According to r2SCAN, a two-dimensional structure of Zr6PS9Te2 (close pair) (remark: doubtful) has an energy of the pair relative to the two isolated defects of -0.734 eV. According to r2SCAN, Mn2ZnGa9 in P1, no. 1 (far pair) (remark: doubtful) has an energy of the pair relative to the two isolated defects of 0.063 eV. At the vdW-DF3-opt2 level, Hf3Zr13W2P18 in P1 (middle pair) (remark: doubtful: it includes the strain energy of another functional's geometry) shows an energy of the pair relative to the two isolated defects of -0.372 eV. According to BEEF-vdW, Bi6O3GeS5 in Cm (far pair) (remark: doubtful: it includes the strain energy of another functional's geometry) has an energy of the pair relative to the two isolated defects of -0.850 eV. At the r2SCAN+SOC level, TaTi7Ru6Cu2 in C2/m, no. 12 (far pair) (remark: doubtful: it includes the strain energy of another functional's geometry) shows an energy of the pair relative to the two isolated defects of 0.136 eV. According to PET-OMAD-S (machine-learned potential), Ag8PdZnAl2 in P4mm, no. 99 (middle pair) has an energy of the pair relative to the two isolated defects of -0.063 eV. At the LDA level, LiSn7Se8 in I4/mmm, no. 139 (far pair) (remark: doubtful: it includes the strain energy of another functional's geometry) shows an energy of the pair relative to the two isolated defects of 0.184 eV. At the r2SCAN+SOC level, ZnTa2SO5 in P1, no. 1 (middle pair) (remark: doubtful: the reference from which the result counts may be unsound) shows an energy of the pair relative to the two isolated defects of 0.160 eV.